We ran DFT-HSE06 on PdBrCl (C2/m) and found that its theoretical band gap is 2.02 eV.

We ran DFT-HSE06 on BeThF6 (I-4) and found that its theoretical band gap is 9.04 eV.